First-principles data

## Pd(111) on ZnAl2O4(001) (spinel type)
r2SCAN+rVV10 results
spacing: 2.35 Å

## AgMg(110) on HfO2(001) (baddeleyite structure)
r2SCAN+rVV10 results
spacing: 1.70 Å

## Ca(001) on ZrO2(−111) (baddeleyite structure)
r2SCAN+rVV10 results
spacing: 1.45 Å

## Au(001) on TiSi-terminated Ti5Si3(0001) (Mn5Si3 type)
r2SCAN+rVV10 results
spacing: 1.99 Å

## Au(111) on La2SiO5(−101) (X1 oxyorthosilicate type)
r2SCAN+rVV10 results
spacing: 2.17 Å

## CoAl(110) on HfO2(−111) (baddeleyite structure)
r2SCAN+rVV10 results
spacing: 1.35 Å

## Pt3Sn(111) on TiO2(101) (rutile structure)
r2SCAN+rVV10 results
spacing: 2.19 Å

## Li(110) on Al2O3(11−20) (corundum structure)
r2SCAN+rVV10 results
spacing: 1.50 Å

## Zn(0001) on YAlO3(001) (orthorhombic perovskite type)
r2SCAN+rVV10 results
spacing: 2.39 Å

## Nb(110) on Sr-terminated SrZrO3(010) (orthorhombic perovskite type)
r2SCAN+rVV10 results
spacing: 2.49 Å

## Mg(0001) on SiC(110) (zinc blende structure)
r2SCAN+rVV10 results
spacing: 1.84 Å

## Ir(001) on Al2O3(100) (β-gallia structure)
r2SCAN+rVV10 results
spacing: 2.37 Å

## Sb(0001) on LaPO4(001) (monazite type)
r2SCAN+rVV10 results
spacing: 2.38 Å

## CuAu(101) on YF3(010) (β-YF3 type)
r2SCAN+rVV10 results
spacing: 2.61 Å

## Ba(110) on La2O3(0001) (A-type sesquioxide type)
r2SCAN+rVV10 results
spacing: 2.57 Å

## Sn(100) on Sr2TiO4(001) (K2NiF4 type)
r2SCAN+rVV10 results
spacing: 2.91 Å

## Cr(110) on ZrO2(−111) (baddeleyite structure)
r2SCAN+rVV10 results
spacing: 1.33 Å

## Ca(001) on AlN(10−10) (wurtzite type)
r2SCAN+rVV10 results
spacing: 1.84 Å

## Pt(111) on MgCO3(10−14) (calcite type)
r2SCAN+rVV10 results
spacing: 2.45 Å

## Pt(001) on ThO2(111) (fluorite type)
r2SCAN+rVV10 results
spacing: 2.03 Å

## Ru(0001) on TiAl-terminated Ti3AlN(111) (antiperovskite type)
r2SCAN+rVV10 results
spacing: 2.07 Å

## Au(111) on CeO2(110) (fluorite type)
r2SCAN+rVV10 results
spacing: 2.55 Å

## Co(0001) on RuO2(110) (rutile structure)
r2SCAN+rVV10 results
spacing: 1.24 Å

## Be(0001) on TiO2-terminated SrTiO3(001) (cubic perovskite type)
r2SCAN+rVV10 results
spacing: 2.49 Å